1. Pt4Au (space group Immm): r²SCAN interband ε2 (3 eV) 11, interband ε2 (5 eV) 4.5
2. Y3Ni7As4 (space group C2/m): r²SCAN plasma frequency 2.47 eV, rms Fermi velocity 2.40 ×10⁵ m/s, resistivity times mean free path 21.5 ×10⁻¹⁶ Ω m², lowest plasma frequency 2.10 eV, highest plasma frequency 3.00 eV, resistivity times mean free path along best axis 14.7 ×10⁻¹⁶ Ω m²
3. Ag(C6H4N2)2(NO3) (space group C2): r2SCAN+rVV10 mean Bader charge (Ag) 0.68 e, mean Bader charge (C) 0.35 e, mean Bader charge (O) -0.58 e, mean Bader charge (N) -0.85 e, mean Bader charge (H) 0.14 e
4. Ca5Ga2As (space group I4/mcm): r²SCAN plasma frequency 1.38 eV, rms Fermi velocity 2.01 ×10⁵ m/s, resistivity times mean free path 56.8 ×10⁻¹⁶ Ω m², lowest plasma frequency 1.17 eV, highest plasma frequency 1.74 eV, resistivity times mean free path along best axis 41.1 ×10⁻¹⁶ Ω m²